First-principles data

monoclinic GeOSe [P2<sub>1</sub>/c] (at T = 300 K) was studied in r²SCAN+rVV10, where its upper cut-off frequency enclosing 50% of the integrated spectral thermal conductivity κ(ω) equals 72 cm-1 and its upper cut-off frequency enclosing 90% of the integrated spectral thermal conductivity κ(ω) equals 221 cm-1. Within r2SCAN meta-GGA, orthorhombic YbAl<sub>2</sub>S<sub>4</sub> [Cccm] (at T = 300 K) is found to have an upper cut-off frequency enclosing 50% of the integrated spectral thermal conductivity κ(ω) of 110 cm-1 and an upper cut-off frequency enclosing 90% of the integrated spectral thermal conductivity κ(ω) of 279 cm-1. Within r2SCAN meta-GGA, orthorhombic Ca<sub>4</sub>Ti<sub>3</sub>O<sub>10</sub> [Pbca] (at T = 300 K) is found to have an upper cut-off frequency enclosing 50% of the integrated spectral thermal conductivity κ(ω) of 100 cm-1 and an upper cut-off frequency enclosing 90% of the integrated spectral thermal conductivity κ(ω) of 358 cm-1. trigonal NiGeTeO<sub>6</sub> [P-31c] (at T = 600 K) was studied in r²SCAN+U, where its upper cut-off frequency enclosing 50% of the integrated spectral thermal conductivity κ(ω) equals 82 cm-1 and its upper cut-off frequency enclosing 90% of the integrated spectral thermal conductivity κ(ω) equals 257 cm-1. Within r2SCAN meta-GGA, rhombohedral SrHf(BO<sub>3</sub>)<sub>2</sub> [R-3] (at T = 300 K) is found to have an upper cut-off frequency enclosing 50% of the integrated spectral thermal conductivity κ(ω) of 59 cm-1 and an upper cut-off frequency enclosing 90% of the integrated spectral thermal conductivity κ(ω) of 160 cm-1. Within r²SCAN+rVV10, orthorhombic GeO [Pca2<sub>1</sub>] (at T = 300 K) is found to have an upper cut-off frequency enclosing 50% of the integrated spectral thermal conductivity κ(ω) of 48 cm-1 and an upper cut-off frequency enclosing 90% of the integrated spectral thermal conductivity κ(ω) of 101 cm-1. groatite (NaCaMn<sub>2</sub>(HPO<sub>4</sub>)<sub>2</sub>(PO<sub>4</sub>)) (at T = 300 K) was studied in r²SCAN+U, where its upper cut-off frequency enclosing 50% of the integrated spectral thermal conductivity κ(ω) equals 61 cm-1 and its upper cut-off frequency enclosing 90% of the integrated spectral thermal conductivity κ(ω) equals 181 cm-1. Within r2SCAN meta-GGA, orthorhombic Gd<sub>2</sub>Si<sub>2</sub>O<sub>7</sub> [Pnma] (at T = 300 K) is found to have an upper cut-off frequency enclosing 50% of the integrated spectral thermal conductivity κ(ω) of 52 cm-1 and an upper cut-off frequency enclosing 90% of the integrated spectral thermal conductivity κ(ω) of 128 cm-1. hexagonal TlScS<sub>2</sub> [P6<sub>3</sub>/mmc] (at T = 300 K) was studied in r2SCAN meta-GGA, where its upper cut-off frequency enclosing 50% of the integrated spectral thermal conductivity κ(ω) equals 121 cm-1 and its upper cut-off frequency enclosing 90% of the integrated spectral thermal conductivity κ(ω) equals 272 cm-1. orthorhombic NiFeGaO<sub>4</sub> [Imma] (at T = 300 K) was studied in r²SCAN+U, where its upper cut-off frequency enclosing 50% of the integrated spectral thermal conductivity κ(ω) equals 73 cm-1 and its upper cut-off frequency enclosing 90% of the integrated spectral thermal conductivity κ(ω) equals 181 cm-1. cubic ordered In<sub>0.75</sub>Al<sub>0.25</sub>As [P-43m] (at T = 300 K) was studied in r²SCAN+rVV10, where its upper cut-off frequency enclosing 50% of the integrated spectral thermal conductivity κ(ω) equals 39 cm-1 and its upper cut-off frequency enclosing 90% of the integrated spectral thermal conductivity κ(ω) equals 84 cm-1. luzonite-type Ga<sub>0.75</sub>Al<sub>0.25</sub>As (at T = 300 K) was studied in r2SCAN meta-GGA, where its upper cut-off frequency enclosing 50% of the integrated spectral thermal conductivity κ(ω) equals 53 cm-1 and its upper cut-off frequency enclosing 90% of the integrated spectral thermal conductivity κ(ω) equals 113 cm-1. Within r2SCAN meta-GGA, Ge3P4 [P-43m] (at 300 K) is found to have an upper cut-off frequency enclosing 50% of the integrated spectral thermal conductivity κ(ω) of 76 cm-1 and an upper cut-off frequency enclosing 90% of the integrated spectral thermal conductivity κ(ω) of 136 cm-1. monoclinic Ca<sub>3</sub>Mo<sub>2</sub>O<sub>7</sub> [Cc] (at T = 300 K) was studied in r²SCAN+U, where its upper cut-off frequency enclosing 50% of the integrated spectral thermal conductivity κ(ω) equals 71 cm-1 and its upper cut-off frequency enclosing 90% of the integrated spectral thermal conductivity κ(ω) equals 196 cm-1. Within r²SCAN+rVV10, monoclinic PtSeS [P2<sub>1</sub>/m] (at T = 300 K) is found to have an upper cut-off frequency enclosing 50% of the integrated spectral thermal conductivity κ(ω) of 72 cm-1 and an upper cut-off frequency enclosing 90% of the integrated spectral thermal conductivity κ(ω) of 125 cm-1. monoclinic Fe<sub>3</sub>(PO<sub>4</sub>)<sub>2</sub>(OH)<sub>2</sub> [P2<sub>1</sub>/c] (at T = 300 K) was studied in r²SCAN+U, where its upper cut-off frequency enclosing 50% of the integrated spectral thermal conductivity κ(ω) equals 71 cm-1 and its upper cut-off frequency enclosing 90% of the integrated spectral thermal conductivity κ(ω) equals 183 cm-1.